Crystal & System & Functional & Remark & Centroid of the second-lowest majority-spin Mo d band in the conduction band, measured from the valence band maximum [eV] & Lower band edge of the next-to-lowest majority-spin Mo d level inside the conduction band, above E_V [eV] & top of the second-lowest majority-spin Mo d-derived conduction-band level, measured from the valence band maximum [eV] & Molybdenum (Mo) d level filling, second-lowest majority-spin level in the conduction band [%] & Second-lowest majority-spin Mo d conduction-band level weight on Mo [%] \\
\hline
MgZnO2 (Pmc21) with Mo on 3.12% of the Mg sites (6.6×10²⁰ cm⁻³) & ordered alloy, periodic array of neutral dopants, at the undoped r2SCAN lattice, site symmetry 1, no spin-orbit coupling & TASK on r²SCAN geometries & not checked against measurements; another form is close in energy, and other methods may prefer it; dopant states pin the Fermi level, so the carrier count is an estimate & 5.19 & 5.04 & 5.31 & 0.0 & 47 \\